Simulation summary

According to rVV10, InSbTeSSe in Pm (remark: doubtful: the cell and its end members may not have kept one structure) has a mixing energy relative to InSbS2Se and InSbTe2Se in the P21/m structure of 55.04 meV atom⁻¹.